Calculated properties

crystal; symmetry; theory; remark; result
Se2S7; P3121, trigonal; r²SCAN+rVV10; -; "shear modulus 4 GPa; Young's modulus 11 GPa"
TiCoGe; P-62m; DFT-r2SCAN; -; formation energy -0.6 eV/atom
RbTaTeO6(211) surface; Imma, orthorhombic; DFT-r2SCAN; may be polar; surface energy 1.2 J/m2
TaMoO4; I41md, tetragonal; DFT-HSE06; -; "computed least direct gap 1.76 eV; density 7.98 g/cm³"